Crystal & Case & Functional & Remark & Result \\
\hline
gaseous W(PF3)3⁺ & doublet, cation of: tris(trifluorophosphine)tungsten & ωB97X-D3(BJ) & - & zero-point energy 0.906 eV \\
gaseous InS⁺ & triplet, cation of: indium monosulfide & ωB97X-D3(BJ) & - & zero-point energy 0.009 eV; ω$_{harm}$ 142 1/cm \\
gaseous Hf(SiMe3)(OMe)3⁻ & doublet, anion of: trimethoxo(trimethylsilyl)hafnium & ωB97X-D3(BJ) & the ion is at best metastable & zero-point energy 6.342 eV \\
gaseous GeMe2Br2⁻ & doublet, anion of: dibromodimethylgermane & ωB97X-D3(BJ) & - & zero-point energy 2.020 eV \\